| crystal | system | method | remark | quadrupole coupling C_Q of ⁶⁷Zn [MHz] | field-gradient asymmetry η |
|---|---|---|---|---|---|
| non-crystalline InGaZnO4 formed by cooling at 3 kelvin per picosecond | Zn atom (with a share of the trapped electrons; neighbours O at 1.95, 1.95 and 2.04 Å; nearest metal Zn at 2.51 Å; 1.44 Å from the defect) at an O vacancy (charge 0; the missing O was bonded to 1 In, 1 Ga and 2 Zn; nearest metals Zn at 1.4 Å, Zn at 1.7 Å, In at 2.3 Å, Ga at 2.7 Å and Ga at 3.1 Å) | LAK on r²SCAN geometries | such values missed their lab check; a learned potential made the glass; includes a lasting rearrangement of the glass | 18.2 | 0.60 |